Computed values

CCSD(T)//ωB97X-D3(BJ) run on gaseous Te(OH), name: hydroxotellurium (remark: not checked against measurements) finished: vertical ionization energy = 8.63 eV, adiabatic ionization energy = 8.57 eV, vertical electron affinity = 1.65 eV, adiabatic electron affinity = 1.81 eV, anion vertical detachment energy = 1.85 eV
r2SCAN-D4//ωB97X-D3(BJ) run on gaseous ScCl3(NHMe2), name: trichloro(dimethylamine)scandium (remark: not checked against measurements) finished: vertical ionization energy = 10.08 eV, adiabatic ionization energy (the cation is in loosely held pieces) = 9.21 eV, adiabatic electron affinity = 0.54 eV, anion vertical detachment energy = 1.31 eV
B2GP-PLYP-D3(BJ)//ωB97X-D3(BJ) run on gaseous Se(SH), name: (sulfanyl)selenium (remark: not checked against measurements) finished: vertical ionization energy = 9.06 eV, vertical electron affinity = 1.73 eV, adiabatic electron affinity = 1.89 eV, anion vertical detachment energy = 1.97 eV
r2SCAN-D4//ωB97X-D3(BJ) run on gaseous MnOBr2, name: dibromooxomanganese (remark: not checked against measurements) finished: vertical ionization energy = 9.83 eV, adiabatic ionization energy (the cation is rearranged) = 10.11 eV, vertical electron affinity = 2.61 eV, adiabatic electron affinity = 2.97 eV, anion vertical detachment energy = 3.85 eV
r2SCAN-D4//ωB97X-D3(BJ) run on gaseous ZnCp2, name: bis(cyclopentadienyl)zinc (remark: not checked against measurements) finished: vertical ionization energy = 7.40 eV, adiabatic ionization energy = 7.27 eV, adiabatic electron affinity (the anion is rearranged) = 0.61 eV, anion vertical detachment energy (the anion is rearranged) = 1.89 eV
r2SCAN-D4//ωB97X-D3(BJ) run on gaseous InMe3(py), name: trimethyl(pyridine)indium (remark: not checked against measurements) finished: vertical ionization energy = 7.75 eV, adiabatic ionization energy = 6.90 eV, vertical electron affinity = 0.19 eV, adiabatic electron affinity = 0.65 eV, anion vertical detachment energy = 0.86 eV
CCSD(T)//ωB97X-D3(BJ) run on gaseous NbOF2, name: difluorooxoniobium (remark: not checked against measurements) finished: vertical ionization energy = 9.12 eV, adiabatic ionization energy = 8.82 eV, vertical electron affinity = 1.51 eV, adiabatic electron affinity = 1.65 eV, anion vertical detachment energy = 1.69 eV
CCSD(T)//ωB97X-D3(BJ) run on gaseous GaH(OtBu), name: (tert-butoxo)hydridogallium (remark: not checked against measurements) finished: vertical ionization energy = 7.70 eV, adiabatic ionization energy = 6.71 eV, vertical electron affinity = 1.07 eV, adiabatic electron affinity = 1.56 eV, anion vertical detachment energy = 2.04 eV